DFT results

α-cristobalite SiO2(101) with 4.9 single silanols per nm², band of the C-C stretch of CH2 bonded to C and Si (mixed with the C-C stretch of CH3 bonded to C; rock of CH3 bonded to C; one mode per cell) at the reacting site after the step O-H* + Si(nPr)Cl3 → O-Si(nPr)Cl2* + HCl, 1.6 nm² cell
functional: PBEsol
remark: not checked against measurements; the product may have lower forms
infrared intensity I<sub>⊥</sub> (per cell, field perpendicular to the surface plane): 0.0 km/mol

clean Si(001)-(2×1) surface, band of the scissor of SiH2 bonded to Cl and Ge (one mode per cell) at the reacting site after the step SiH3Cl(g) → SiH2Cl* + H* (at neighbouring atoms of two dimers in one row (bare Si and bare Ge)), 2.4 nm² surface cell
functional: r2SCAN+rVV10
remark: not checked against measurements; the product may have lower forms
infrared intensity I<sub>⊥</sub> (per cell, field perpendicular to the surface plane): 22 km/mol